α-cristobalite SiO2(101) with a single-silanol density of 4.9 nm⁻², band of the antisymmetric N-C stretch of CH3 bonded to N (mixed with the rock of CH3 bonded to N; the higher in wavenumber of 2 such; 2 modes per cell) at the reacting site after the step O-Mo(NMe2)3* → O-MoH(NMe2)2* + MeN=CH2 (earlier: Mo(NMe2)4 binds at O-H and loses NMe2 as HNMe2), 1.6 nm² per periodic cell | rev-vdW-DF2 (remark: the product may have lower forms) | ⟨d⟩ of the stretching bonds 1.462 angstrom
a-In–Ga–Zn–O with cation ratio In:Ga:Zn = 2:1:3, Zn atom (bonded to 4 O; 3.07 Å from the defect) at an O vacancy holding one H (charge -1; as H on metal; the missing O was bonded to 2 In, 1 Ga and 1 Zn; nearest metals In at 2.0 Å, In at 2.2 Å, Zn at 2.5 Å, Ga at 3.0 Å and Zn at 3.1 Å) | DFT (r2SCAN) (remark: not checked against measurements; a learned potential made the glass; metals trap two of the electrons, and in HSE06 such forms are almost never as stable as charge +1; without the cell's charged background, about 0.2 eV higher per unit of positive charge; with the core hole its sign may differ) | initial-state Zn 1s core-level binding energy shift relative to the Zn average in the defect-free film 0.45 eV | initial-state Zn 1s core-level shift (CLS) from the same atom's binding energy in the pristine structure 0.15 eV
the gas-phase reaction MoO2(acac)2 + SiH3NHSiH3 → MoO2(N(SiH3)2)(acac) + Hacac, second reactant: a molecular model of an imide bridge; surface modeled: silicon nitride; Hacac: acetylacetone (enol), acac: acetylacetonate | ωB97M-V//ωB97X-D3(BJ) (ωB97X-V for some structures) | transmission coefficient κ (Eckart tunneling, highest TS, 100 °C) 1 | transmission coefficient κ (Eckart tunneling, highest TS, 200 °C) 1 | transmission coefficient κ (Eckart tunneling, highest TS, 300 °C) 1 | transmission coefficient κ (Eckart tunneling, highest TS, 400 °C) 1
reaction Mo((CH3)3CN)2Cl2* → Mo(CH3C(CH2)(CH3)N)((CH3)3CN)Cl2* + H* on Mo(110) precovered with 14.3 Zn per nm², slab cell with a surface area of 1.75 nm² | rev-vdW-DF2 (remark: this method missed its lab check on clean surfaces' barriers) | saddle-point energy with respect to the gaseous reactant 0.34 eV